Simulation summary

NaMgAs (P4/nmm)
functional: LDA
calculated E_g^dir: 0.995 eV